First-principles data

HfZr3O8 (space group Amm2), neutral O vacancy (site 3 of 6), 24-atom cell, from the pure elements
functional: SevenNet-0+D3(BJ) (machine-learned potential)
formation enthalpy: 6.14 eV

Ga4Se3S (space group P3m1), neutral selenium vacancy defect (Vac_Se) (site 3 of 3), referenced to the elemental phases, 32 atoms per supercell, biaxial ε_∥ = -2.4% in (0001)
functional: SevenNet-0+D3(BJ) (machine-learned potential)
formation enthalpy: 2.04 eV

In2GaSb3 (space group P3m1), neutral Li interstitial, 24-atom cell, from the pure elements
functional: optB88-vdW
remark: doubtful: it includes the strain energy of another functional's geometry
formation enthalpy: -0.10 eV

CoAgAl2 (space group P4/mmm), neutral aluminum vacancy defect (Vac_Al), relative to the pure elements, supercell of 32 atoms
functional: MACE-MPA-0 (machine-learned potential)
formation enthalpy: 1.63 eV

CuCrHfSe4 (space group P2/m), neutral interstitial selenium (Se_i), relative to the pure elements, supercell of 28 atoms
functional: GGA-PBEsol
formation enthalpy: 3.03 eV

lithium peroxide (LiO) (space group P-62m), neutral lithium vacancy defect (Vac_Li) (site 1 of 2), supercell size: 36 atoms, chemical potential limit: Li-rich
functional: revPBE
formation enthalpy: 3.04 eV

Hf5NbC6 (space group P-3m1), neutral carbon vacancy defect (Vac_C) (site 1 of 3), relative to the pure elements, supercell of 48 atoms
functional: r²SCAN
formation enthalpy: 1.93 eV

Co2Ni2SiGe (space group Pm), neutral Ni vacancy (next to 5 Co, 3 Ge, 3 Ni and 2 Si), 24-atom cell, from the pure elements
functional: GGA-PBE
formation enthalpy: 1.18 eV